Computed values

compound	symmetry	theory	remark	ω_max(Γ) [1/cm]
Nb1 Ta1 W2	Fm-3m, cubic	PET-OMAD-S (machine-learned potential)	without LO-TO splitting	227